Calculated properties

Ti3NbGa2C2 (P3m1) was studied in r²SCAN, where its nearest-neighbour Ti–C distance equals 2.10 Å, its nearest-neighbour Nb–C distance equals 2.19 Å and its nearest-neighbour Ti–Ga distance equals 2.81 Å. Within r²SCAN, SrNiIn3 (Pnma) is found to have a nearest-neighbour Ni–In distance of 2.59 Å and a nearest-neighbour Sr–In distance of 3.33 Å. Within r²SCAN+U, RbAgPuCl5 (C2/c) is found to have a nearest-neighbour Ag–Cl distance of 2.57 Å, a nearest-neighbour Pu–Cl distance of 2.72 Å and a nearest-neighbour Rb–Cl distance of 3.29 Å. Within r²SCAN+U, NiFeV4O12 (C2) is found to have a nearest-neighbour V–O distance of 1.64 Å, a nearest-neighbour Ni–O distance of 2.02 Å and a nearest-neighbour Fe–O distance of 2.04 Å. Within r²SCAN, Zr2Rh5In (Pbam) is found to have a nearest-neighbour Zr–Rh distance of 2.69 Å, a nearest-neighbour Rh–In distance of 2.72 Å and a smallest rhodium–rhodium separation d_min of 2.79 Å. Within r²SCAN+U, AgFeF4 (Pmna) is found to have a nearest-neighbour Fe–F distance of 1.88 Å and a nearest-neighbour Ag–F distance of 2.19 Å. MgPdGa4 (Cmcm) was studied in r²SCAN, where its nearest-neighbour Pd–Ga distance equals 2.52 Å, its smallest gallium–gallium separation d_min equals 2.57 Å and its nearest-neighbour Mg–Ga distance equals 2.71 Å. LaCrGeO5 (Pbam) was studied in r²SCAN+U, where its nearest-neighbour Ge–O distance equals 1.78 Å, its nearest-neighbour Cr–O distance equals 1.97 Å and its nearest-neighbour La–O distance equals 2.37 Å. Zr4GeTe5 (C2/m) was studied in r²SCAN+rVV10, where its nearest-neighbour Zr–Ge distance equals 2.69 Å and its nearest-neighbour Zr–Te distance equals 2.87 Å. Sc3Ru2Ga4 (C2/m) was studied in r²SCAN, where its nearest-neighbour Ru–Ga distance equals 2.47 Å and its nearest-neighbour Sc–Ga distance equals 2.78 Å. Within r²SCAN, Ta2FeNi (Amm2) is found to have a nearest-neighbour Ta–Fe distance of 2.48 Å and a nearest-neighbour Ta–Ni distance of 2.57 Å. LaAg2CuF8 (P-1) was studied in r²SCAN, where its nearest-neighbour Cu–F distance equals 1.85 Å, its nearest-neighbour Ag–F distance equals 2.20 Å and its nearest-neighbour La–F distance equals 2.38 Å. Within r²SCAN, MgAu4Ge (C2/c) is found to have a nearest-neighbour Au–Ge distance of 2.63 Å and a nearest-neighbour Mg–Au distance of 2.85 Å. LaTiF6 (Immm) was studied in r²SCAN+U, where its nearest-neighbour Ti–F distance equals 1.97 Å and its nearest-neighbour La–F distance equals 2.32 Å. Within r²SCAN, La8PdGe5 (I-4) is found to have a nearest-neighbour La–Pd distance of 2.98 Å and a nearest-neighbour La–Ge distance of 3.05 Å. Rb3CuSe2 (R-3c) was studied in r²SCAN+rVV10, where its nearest-neighbour Cu–Se distance equals 2.24 Å and its nearest-neighbour Rb–Se distance equals 3.42 Å. ZrRhPdAl (I-4m2) was studied in r²SCAN, where its nearest-neighbour Rh–Al distance equals 2.78 Å, its nearest-neighbour Zr–Pd distance equals 2.78 Å and its nearest-neighbour Zr–Rh distance equals 2.78 Å. SrPdAgAs2 (P4/nmm) was studied in r²SCAN, where its nearest-neighbour Pd–As distance equals 2.50 Å, its nearest-neighbour Ag–As distance equals 2.73 Å and its nearest-neighbour Sr–As distance equals 3.37 Å. ZnRhTeO6 (P-31c) was studied in r²SCAN, where its nearest-neighbour Te–O distance equals 1.94 Å, its nearest-neighbour Rh–O distance equals 1.98 Å and its nearest-neighbour Zn–O distance equals 2.13 Å. Rb2Ag3Cl5 (C2/m) was studied in r²SCAN+rVV10, where its nearest-neighbour Ag–Cl distance equals 2.56 Å and its nearest-neighbour Rb–Cl distance equals 3.26 Å. Within r²SCAN+rVV10, Na2LiAcBr6 (R3) is found to have a nearest-neighbour Li–Br distance of 2.75 Å, a nearest-neighbour Na–Br distance of 2.86 Å and a nearest-neighbour Ac–Br distance of 3.01 Å. NiThI (C2/m) was studied in r²SCAN+rVV10, where its smallest nickel–nickel separation d_min equals 2.37 Å, its nearest-neighbour Ni–Th distance equals 2.68 Å and its nearest-neighbour Th–I distance equals 3.33 Å. Within r²SCAN, ScZnGaSi (Pmmm) is found to have a nearest-neighbour Sc–Si distance of 2.79 Å and a nearest-neighbour Zn–Ga distance of 2.79 Å. Within r²SCAN, SrLa2PtO6 (P21/c) is found to have a nearest-neighbour Pt–O distance of 2.02 Å, a nearest-neighbour Sr–O distance of 2.37 Å and a nearest-neighbour La–O distance of 2.39 Å.